Calculated properties

| Crystal | Symmetry | Functional | C11 [GPa] | C12 [GPa] | C13 [GPa] | C22 [GPa] | C23 [GPa] | C33 [GPa] |
|---|---|---|---|---|---|---|---|---|
| monoclinic lanthanum oxyorthosilicate | No. 15 | DFT-r2SCAN | 95.6 | 28.7 | 5.9 | 169 | 77.4 | 125 |